an adlayer of AlCl on Ru(0001), 1.02 nm² cell by r2SCAN+rVV10//rev-vdW-DF2 (remark: not checked against measurements) → mean adsorption energy per adsorbate (negative if bound) (1.0 per nm²) -3.57 eV, mean adsorption energy per adsorbate (negative if bound) (7.9 per nm²) -3.99 eV, mean adsorption energy per adsorbate (negative if bound) (8.8 per nm²) -3.83 eV